Simulation summary

compound, case, method, remark, result
Ir(111) (clean), "band of the bend of SiH bonded to three Ir (the higher in wavenumber of 2 such; one mode per cell) at the reacting site after the step SiH2Cl* → SiH2* + Cl* (earlier: SiH2Cl2 dissociates at its bond to Cl), in-plane cell area of 1.0 nm²", DFT-PBEsol, "not checked against measurements; one H had left the Si atom beforehand, which the equation doesn't show; the product may have lower forms", out-of-plane IR intensity per cell 2.1 km/mol
Si(110) surface with all other sites capped by H, "band of the Si-H stretch of SiH bonded to three Si (3 modes per cell) at the reacting site after the step SiH2Cl2(g) → SiHCl2* + H* (at two bonded surface atoms (bare Si and bare Si)), in-plane cell area of 1.3 nm²", r²SCAN+rVV10, not checked against measurements; the product may have lower forms, out-of-plane IR intensity per cell 16 km/mol
α-cristobalite SiO2(101) surface with 4.9 single silanol groups per nm², "band of the Si-O stretch of OH bonded to Hf and Si (one mode per cell) at the reacting site before the step O-HfCl3* + NH3 → O-HfCl2(NH2)* + HCl (earlier: HfCl4 binds at O-H and loses Cl as HCl), in-plane cell area of 1.6 nm²", DFT-PBEsol, "not checked against measurements; less sure, as it couples to atoms that were held", out-of-plane IR intensity per cell 40 km/mol
hydroxylated monoclinic HfO2(-111) slab carrying 2.3 bridging and 2.3 terminal OH groups per square nanometer, "band of the Hf-O stretch of OH bonded to Hf and In (mixed with the symmetric In-C stretch of CH3 bonded to In; In-O stretch of OH bonded to Hf and In; one mode per cell) at the reacting site after the step O-H* + InMe3 → O-InMe2* + CH4, in-plane cell area of 1.3 nm²", DFT-PBEsol, "not checked against measurements; another conformer than in r2SCAN+rVV10; noisy force constants; the product may have lower forms; less sure, as it couples to atoms that were held", out-of-plane IR intensity per cell 0.7 km/mol
W(110) (clean), "band of the symmetric Mo-F stretch of F bonded to Mo and W (mixed with the W-F stretch of F bonded to Mo and W; one mode per cell) at the reacting site after the step MoF6 → MoF5* + F*, in-plane cell area of 1.1 nm²", r²SCAN+rVV10, not checked against measurements; the product may have lower forms, out-of-plane IR intensity per cell 2.8 km/mol
bare Ru(0001), "band of the symmetric Ga-C stretch of CH3 bonded to Ga (one mode per cell) at the reacting site after the step GaMe3 → GaMe2* + Me*, 1.0 nm² cell", r²SCAN+rVV10, not checked against measurements; the product may have lower forms, out-of-plane IR intensity per cell 5.7 km/mol
hydroxyl-covered (0001) face of alpha-Al2O3 with 15.3 bridged OH groups/nm², "band of the Al-O stretch of O bonded to two Al and Hf (mixed with the bend of CH bonded to two C; one mode per cell) at the reacting site after the step O-H* + Hf(MeCp)2Me(OMe) → O-Hf(MeCp)2(OMe)* + CH4, in-plane cell area of 1.4 nm²", rev-vdW-DF2, not checked against measurements; the product may have lower forms, out-of-plane IR intensity per cell 44 km/mol
amorphous InGaZnO4 with a surface OH density of 6.9 nm⁻², "band of the antisymmetric Zn-O stretch of O bonded to Hf and two Zn (one mode per cell) at the reacting site before the step O-HfCl3* + H2O → O-HfCl2(OH)* + HCl (earlier: HfCl4 binds at O-H and loses Cl as HCl), in-plane cell area of 1.2 nm²", DFT-PBEsol, "not checked against measurements; one small patch, and a learned potential made the glass; other bonds also changed, which the equation doesn't show; rough, from few k-points", "infrared band strength per cell, summed over the two in-plane axes 64 km/mol"
bare Mo(110), "band of the Mo-O stretch of O bonded to C and three Mo (mixed with the skeletal bend at Mo bonded to 10 Mo and O; the lower in wavenumber of 2 such; one mode per cell) at the reacting site before the step OMe* → O* + CH3* (earlier: OMe is adsorbed alone), 1.1 nm² cell", r²SCAN+rVV10, not checked against measurements, out-of-plane IR intensity per cell 0.1 km/mol
Al(111) (clean), "band of the Mo-Cl stretch of Cl bonded to Mo (mixed with the Al-Cl stretch of Cl bonded to Al and Mo; one mode per cell) at the reacting site after the step MoO2Cl2 → MoO2Cl* + Cl*, in-plane cell area of 1.1 nm²", DFT-PBEsol, not checked against measurements; the product may have lower forms, out-of-plane IR intensity per cell 20 km/mol
β-Si3N4(0001) with NH2 and NH coverages of 6.0 and 6.0 nm⁻², "band of the N-H stretch of weakly hydrogen-bonded NH bonded to two Si (one mode per cell) at the reacting site before the step N-H* + N-HfCl3* → (N)2HfCl2* + HCl (earlier: HfCl4 binds at N-H and loses Cl as HCl), in-plane cell area of 1.5 nm²", r²SCAN+rVV10, not checked against measurements, out-of-plane IR intensity per cell 13 km/mol
GaAs(110) surface with each top-layer Ga capped by one OH and each top-layer As by one H, "band of the Si-O stretch of O bonded to Ga and Si (mixed with the Ga-O stretch of O bonded to Ga and Si; one mode per cell) at the reacting site after the step O-H* + SiMe3(NMe2) → O-SiMe3* + HNMe2, in-plane cell area of 1.4 nm²", rev-vdW-DF2, not checked against measurements; the product may have lower forms, out-of-plane IR intensity per cell 210 km/mol
bare InP(110), "band of the umbrella of CH3 bonded to N (mixed with the antisymmetric deformation of CH3 bonded to Si; 2 modes per cell) at the reacting site after the step SiMe3(NMe2) → SiMe3* + NMe2*, 1.5 nm² cell", r²SCAN+rVV10, not checked against measurements; the product may have lower forms, out-of-plane IR intensity per cell 4.3 km/mol
otherwise hydrogen-passivated Si0.25Ge0.75(001)-2×1 surface, "band of the wag of H bonded to B and Si (mixed with the motion of the slab's own bonds; twist of BH2 bonded to two Si; one mode per cell) at the reacting site after the step B2H6(g) → BH3* + BH3(g) (at the two atoms of one dimer (bare Si and bare Si)), in-plane cell area of 2.5 nm²", r²SCAN+rVV10, not checked against measurements; the product may have lower forms, out-of-plane IR intensity per cell 0.0 km/mol